| compound | space group | method | remark | energy of mixing from Pt3Cu2Al3 and Pt3Ni2Al3 in the P4mm structure [meV/atom] |
|---|---|---|---|---|
| Pt6CuNi3Al6 | I4mm | vdW-DF-C09 | doubtful: it includes the strain energy of another functional's geometry | -15.59 |
| Pt3CuNiAl3 | I4mm | vdW-DF-C09 | doubtful: it includes the strain energy of another functional's geometry | 1.856 |